DFT results

With r2SCAN+rVV10, we obtain for orthorhombic LaNi4Pt (Cmmm) an energy of formation of -0.44 eV per atom. With r²SCAN, we obtain for luzonite (Cu3AsS4) an energy of formation of -0.28 eV per atom. In experiments on Cu3AsS4 (enargite, Pmn21), the formation enthalpy is -179 kJ/mol (298.15 K). Calculations on monoclinic Ba4Ti6Si4O25 (C2/m) with r2SCAN+U yield an energy of formation of -3.19 eV per atom. Calculations on Hf2N (Pnnm) with r²SCAN yield an energy of formation of -1.35 eV per atom. With r²SCAN, we obtain for orthorhombic Hf3N (Cmmm) an energy of formation of -1.02 eV per atom. Calculations on orthorhombic Y3VO6 (Cmc21) with r2SCAN+U yield an energy of formation of -3.55 eV per atom. Calculations on BiGeTe3 (P-31m) with r2SCANh yield an energy of formation of -0.21 eV per atom. With r²SCAN, we obtain for orthorhombic MoCo2 (Cmcm) an energy of formation of 0.18 eV per atom. Calculations on orthorhombic CsLaZnTe3 (Cmcm) with HSEsol yield an energy of formation of -1.33 eV per atom. With r²SCAN, we obtain for hexagonal LiCu2Sn (P63/mmc) an energy of formation of -0.19 eV per atom. Calculations on orthorhombic GaAl2P3 (Pmn21) with r²SCAN yield an energy of formation of -0.67 eV per atom. With r2SCAN+rVV10, we obtain for Ag3SiTe4 (I-42m) an energy of formation of -0.05 eV per atom. With r²SCAN, we obtain for monoclinic copper metagermanate (P21/c) an energy of formation of -1.32 eV per atom. With r²SCAN, we obtain for hexagonal Zr36In18N18F (P-6m2) (spin polarization neglected) an energy of formation of -1.24 eV per atom. With r2SCAN+rVV10, we obtain for orthorhombic VMoB2 (Amm2) an energy of formation of -0.75 eV per atom. Calculations on CuPt-ordered InGaP2 with r²SCAN yield an energy of formation of -0.41 eV per atom.